compound	symmetry	method	result
GdFeNi	Imma	r2SCAN	total magnetic moment per atom 1.65 μB/atom
triclinic V6Si4O17	P1	r²SCAN+U	largest local moment 1.52 μB; magnetisation μ0M 0.00 T; energetic preference for ferromagnetism over the lowest-lying alternative ordering -33 meV per magnetic atom
InSb2O6	P42/mnm	PBEsol	modulus of elasticity in shear 67 GPa; elastic modulus (E) 178 GPa
monoclinic Sm2GeO5	C2/c	r2SCAN	B0 73 GPa